Simulation summary

HSE06 on r2SCAN geometries gives Sc_Si at a 30° Si-core Shockley partial on the (0001) basal plane of hexagonal silicon carbide (P6₃mc) (4H polytype, Burgers vector 1/3⟨1-100⟩, line along ⟨11-20⟩, glide plane (0001), core structure: glide set, with its core atoms paired along the line, one defect per 12.3 Å of line) (remark: not checked against measurements) a most stable charge state (at the core, Fermi level at mid-gap) of -1 e, a most stable charge state (in the bulk, Fermi level at mid-gap) of -1 e, a transition level above the bulk valence band (+1/-1, at the core) of 1.36 eV and a transition level above the bulk valence band (0/-1, in the bulk) of 0.38 eV.
HSE06 on r2SCAN geometries predicts that potassium interstitial in amorphous Sc₂O₃ (E_F at midgap) (remark: not checked against measurements; a learned potential made the glass) has a most stable charge state of 1 e.
HSE06 on r2SCAN geometries gives Fe replacing Ge at the 90° Lomer dislocation in cubic germanium (Fd3̄m) (Burgers vector 1/2⟨110⟩, line along ⟨110⟩, glide plane (001), core structure: 5/7 ring, one defect per 16.1 Å of line) (remark: not checked against measurements; an electronic state is unsure; the crystal between the cell's cores is strongly sheared) a most stable charge state (at the core, Fermi level 12% of the way up the gap) of -2 e, a most stable charge state (in the bulk, Fermi level 12% of the way up the gap) of -1 e, a transition level above the bulk valence band (0/-1, in the bulk) of 0.05 eV and a transition level above the bulk valence band (-1/-2, in the bulk) of 0.50 eV.